Calculated properties

reaction MoI4(g) + 1/2 Si2H6(g) → Mo(s) + SiI4(g) + 3/2 H2(g)
functional: ωB97M(2) with measured sublimation enthalpies
remark: the same calculation in ωB97M-V missed its lab check
reaction enthalpy at 298 K: -2.32 eV